Calculated properties

compound	space group	theory	distance to the next valence band [eV]
CdH6Na4	Cc, monoclinic	r2SCAN	0.00